First-principles data

* intermediate in the aqueous cleavage of the Si-Si bond of SiH2(OH)-SiH2BH3⁻ (a cluster model of boron-doped silicon) by HF2⁻, 3 further explicit waters, etchant at 1 mol/L, associative path; at this point: adduct: ωB97M-V/SMD//B3LYP-D4 (remark: continuum solvation is poor at so high a charge) Si-Si Wiberg bond order (bond to the leaving group) 0.96, intrinsic atomic orbital charge on the central Si 0.83 e, intrinsic atomic orbital charge on the leaving Si 0.28 e, Si-F Wiberg bond order (new bond) 0.33
* second transition state in the aqueous oxidation of the Si-Si bond of Si(SiH3)F2-SiH3 (a cluster model of silicon) by H2O2 with HCl, 3 further explicit waters, etchant at 1 mol/L, its parts already together, multistep oxidation; at this point: Si-O forms, Si-Si breaks, O-O breaks and H transfer: ωB97M-V/SMD//B3LYP-D4 Si-Si Wiberg bond order (bond to the leaving group) 0.76, intrinsic atomic orbital charge on the central Si 1.25 e, intrinsic atomic orbital charge on the leaving Si 0.34 e
* third transition state in the aqueous oxidation of the Si-Si bond of SiH2(OH)-SiH3 (a cluster model of silicon) by H2O2, 3 further explicit waters, etchant at 1 mol/L, multistep oxidation; at this point: Si-O forms, Si-Si breaks, O-O breaks and H transfer: ωB97M-V/SMD//B3LYP-D4 Si-Si Wiberg bond order (bond to the leaving group) 0.71, intrinsic atomic orbital charge on the central Si 0.99 e, intrinsic atomic orbital charge on the leaving Si 0.32 e
* intermediate in the aqueous oxidation of the Si-Si bond of SiH(OH)2-SiH3 (a cluster model of silicon) by H2O2, 3 further explicit waters, etchant at 1 mol/L, multistep oxidation; at this point: adduct: ωB97M-V/SMD//B3LYP-D4 Si-Si Wiberg bond order (bond to the leaving group) 0.90, intrinsic atomic orbital charge on the central Si 1.20 e, intrinsic atomic orbital charge on the leaving Si 0.32 e
* second intermediate in the aqueous cleavage of the Si-Si bond of SiF3-SiH3 (a cluster model of silicon) by OH⁻, 3 further explicit waters, etchant at 1 mol/L, associative path; at this point: adduct: ωB97M-V/SMD//B3LYP-D4 Si-Si Wiberg bond order (bond to the leaving group) 0.88, intrinsic atomic orbital charge on the central Si 1.65 e, intrinsic atomic orbital charge on the leaving Si 0.25 e, Si-O Wiberg bond order (new bond) 0.69
* intermediate in the aqueous oxidation of the Si-Si bond of Si(SiH3)2F-SiH3 (a cluster model of silicon) by H2O2, 3 further explicit waters, etchant at 1 mol/L, multistep oxidation; at this point: adduct: ωB97M-V/SMD//B3LYP-D4 Si-Si Wiberg bond order (bond to the leaving group) 0.93, intrinsic atomic orbital charge on the central Si 0.59 e, intrinsic atomic orbital charge on the leaving Si 0.35 e, Si-O Wiberg bond order (new bond) 0.40
* first transition state in the aqueous cleavage of the Si-Si bond of Si(SiH3)(SnH3)(OH)-SiH3 (a cluster model of SiGeSn) by F⁻, 3 further explicit waters, etchant at 1 mol/L, associative path; at this point: Si-F forms: ωB97M-V/SMD//B3LYP-D4 Si-Si Wiberg bond order (bond to the leaving group) 0.94, intrinsic atomic orbital charge on the central Si 0.62 e, intrinsic atomic orbital charge on the leaving Si 0.36 e, Si-F Wiberg bond order (forming bond) 0.17
* the second transition state in the aqueous cleavage of the Si-Si bond of Si(OH)F-Si on an edge of a ten-atom cage cut from silicon and capped with H, as on a (100) face (a cluster model of silicon) by HF, 3 further explicit waters, etchant at 1 mol/L, associative path; at this point: Si-Si breaks: ωB97M-V/SMD//B3LYP-D4 Si-Si Wiberg bond order (bond to the leaving group) 0.14, intrinsic atomic orbital charge on the central Si 1.60 e, intrinsic atomic orbital charge on the leaving Si -0.42 e
* first transition state in the aqueous cleavage of the Si-Si bond of SiH2(OH)-SiH2SiH3 (a cluster model of silicon) by HF2⁻, 3 further explicit waters, etchant at 1 mol/L, associative path; at this point: Si-F forms: ωB97M-V/SMD//B3LYP-D4 Si-Si Wiberg bond order (bond to the leaving group) 0.94, intrinsic atomic orbital charge on the central Si 0.90 e, intrinsic atomic orbital charge on the leaving Si 0.16 e, Si-F Wiberg bond order (forming bond) 0.16
* second transition state in the aqueous oxidation of the Si-Si bond of Si(OH)-Si under the dimer of a nine-atom cage cut from Si(100) and capped with H (a cluster model of silicon) by peracetic acid, 3 further explicit waters, etchant at 1 mol/L, multistep oxidation; at this point: Si-O forms, Si-Si breaks and O-O breaks: ωB97M-V/SMD//B3LYP-D4 Si-Si Wiberg bond order (bond to the leaving group) 0.80, intrinsic atomic orbital charge on the central Si 0.78 e, intrinsic atomic orbital charge on the leaving Si 0.17 e
* the first transition state in the aqueous oxidation of the Si-Si bond of SiH2(OH)-Si(OH)3 (a cluster model of silicon) by peracetic acid, 3 further explicit waters, etchant at 1 mol/L, multistep oxidation; at this point: Si-O forms: ωB97M-V/SMD//B3LYP-D4 Si-Si Wiberg bond order (bond to the leaving group) 0.86, intrinsic atomic orbital charge on the central Si 0.74 e, intrinsic atomic orbital charge on the leaving Si 1.49 e
* first transition state in the aqueous cleavage of the Si-Si bond of Si(GeH3)2(OH)-SiH3 (a cluster model of SiGe) by HF, 3 further explicit waters, etchant at 1 mol/L, associative path; at this point: Si-F forms and 2 H transfers: ωB97M-V/SMD//B3LYP-D4 Si-Si Wiberg bond order (bond to the leaving group) 0.94, intrinsic atomic orbital charge on the central Si 0.79 e, intrinsic atomic orbital charge on the leaving Si 0.35 e, Si-F Wiberg bond order (forming bond) 0.30
* intermediate in the aqueous cleavage of the Si-Si bond of Si(SiH3)(OH)2-SiH3 (a cluster model of silicon) by HO2⁻ (keeping its O-O bond), 3 further explicit waters, etchant at 1 mol/L, associative path; at this point: adduct: ωB97M-V/SMD//B3LYP-D4 Si-Si Wiberg bond order (bond to the leaving group) 0.81, intrinsic atomic orbital charge on the central Si 1.23 e, intrinsic atomic orbital charge on the leaving Si 0.23 e
* intermediate in the aqueous cleavage of the Si-Si bond of Si(OH)3-SiH3 (a cluster model of silicon) by OH⁻, 4 further explicit waters, etchant at 1 mol/L, associative path; at this point: adduct: ωB97M-V/SMD//B3LYP-D4 Si-Si Wiberg bond order (bond to the leaving group) 0.85, intrinsic atomic orbital charge on the central Si 1.52 e, intrinsic atomic orbital charge on the leaving Si 0.24 e
* first transition state in the aqueous oxidation of the Si-Si bond of SiH(GeH3)2-SiH3 (a cluster model of SiGe) by HO2⁻, 3 further explicit waters, etchant at 1 mol/L, multistep oxidation; at this point: Si-O forms: ωB97M-V/SMD//B3LYP-D4 Si-Si Wiberg bond order (bond to the leaving group) 0.99, intrinsic atomic orbital charge on the central Si 0.10 e, intrinsic atomic orbital charge on the leaving Si 0.45 e
* first transition state in the aqueous oxidation of the Si-Si bond of Si(SiH3)2(OH)-SiH3 (a cluster model of silicon) by H2O2, 1 further explicit water, etchant at 1 mol/L, multistep oxidation; at this point: Si-O forms and 2 H transfers: ωB97M-V/SMD//B3LYP-D4 Si-Si Wiberg bond order (bond to the leaving group) 0.91, intrinsic atomic orbital charge on the central Si 0.69 e, intrinsic atomic orbital charge on the leaving Si 0.32 e, Si-O Wiberg bond order (forming bond) 0.41